DFT results

[RPBE on rescaled rev-vdW-DF2 geometries] sulfur atom adsorbed on the Si termination of NiSi₂(111), 2.0 sulfur atoms per square nanometre, energetically most favourable site (remark: the same calculation in rev-vdW-DF2 missed its lab check on pure metals): S adsorption energy E_ads referenced to gas-phase H₂S minus H₂ (negative values are exothermic) = -0.55 eV
[r2SCAN+rVV10] clean (2×2)-reconstructed InN(000-1) with indium adatoms, reaction AlCH3(g) → AlCH3* (adsorption of a growth species), 1.30 nm² slab cell (remark: not checked against measurements; a bond of the slab itself opens): E_ads (negative for exothermic adsorption) = -5.99 eV
[rev-vdW-DF2] C adsorbed on Si/Ti-terminated Ti₅Si₃(0001), 2.1 carbon atoms per square nanometre, energetically most favourable site (remark: this method missed its lab check on pure metals): ΔE_ads(C) vs. CH₄(g) − 2 H₂(g) (< 0 exothermic) = 0.83 eV
[r2SCAN+rVV10] clean GaP(110), reaction GaCl(g) → GaCl* (adsorption of a growth species), 1.25 nm² cell (remark: not checked against measurements): E_ads (negative = bound) = -1.56 eV
[r2SCAN+rVV10 on rescaled rev-vdW-DF2 geometries] atomic F on the Si-terminated hexagonal MoSi2(10-11) surface, 1.4 fluorine atoms per square nanometre, energetically most favourable site (remark: the same calculation in rev-vdW-DF2 missed its lab check on pure metals): F adsorption energy relative to gas-phase HF − ½ H₂, negative when exothermic = -1.34 eV